{"compound": "melilite-type K2CoV2O7", "method": "r2SCAN+U", "avg. Bader charge (K) [e]": 0.88, "avg. Bader charge (Co) [e]": 1.43, "avg. Bader charge (V) [e]": 2.26, "avg. Bader charge (O) [e]": -1.10}
{"compound": "P4O7Se", "space_group": "P-1", "method": "r2SCAN+rVV10", "mean Bader basin volume V_Bader of P [Å^3]": 9.6, "mean Bader basin volume V_Bader of O [Å^3]": 15.9, "mean Bader basin volume V_Bader of Se [Å^3]": 36.8}
{"compound": "La4BiAs2P", "space_group": "P2/m", "method": "r2SCAN+rVV10", "ε_2^inter(0.5 eV)": 8.7, "ε_2^inter(0.75 eV)": 11, "ε_2^inter(1 eV)": 10, "ε_2^inter(1.25 eV)": 9.6, "ε_2^inter(1.5 eV)": 9.7, "ε_2^inter(2 eV)": 8.2}
{"compound": "MnP-type RuAs", "method": "r2SCAN meta-GGA", "resistivity–mean free path product along the worst axis [×10⁻¹⁶ Ω m²]": 61.7}
{"compound": "Sr2CaPd2", "space_group": "No. 71", "method": "r2SCAN meta-GGA", "principal EFG component V_zz at the Sr site [×10²¹ V/m²]": 1.70, "Sr-site field-gradient asymmetry parameter": 0.49, "absolute value of eQV_zz/h at the strontium nucleus [MHz]": 12.5, "highest zero-field quadrupole resonance frequency of the Sr nuclei [MHz]": 2.05, "principal EFG component V_zz at the Ca site [×10²¹ V/m²]": 4.86, "Ca-site field-gradient asymmetry parameter": 0.42}
{"compound": "Rh6CuGa5", "space_group": "Cmmm", "method": "r2SCAN meta-GGA", "optical reflectivity R at 450 nm [%]": 49, "optical reflectivity R at 550 nm [%]": 49, "optical reflectivity R at 633 nm [%]": 50, "optical reflectivity R at 650 nm [%]": 50}
{"compound": "Tl3TaSe4", "space_group": "No. 217", "method": "r2SCAN+rVV10", "Pugh's ductility index (B/G)": 3.36, "longitudinal sound velocity v_L [km/s]": 2.19, "transverse acoustic velocity [km/s]": 1.01, "Debye-averaged speed of sound [km/s]": 1.14, "characteristic Debye temperature Θ [K]": 108, "amorphous limit of the lattice thermal conductivity [W/(m·K)]": 0.24}
{"compound": "PbMgCrCl6", "space_group": "Cc", "method": "r2SCAN+U+rVV10", "volume magnetization μ_0M [T]": 0.21}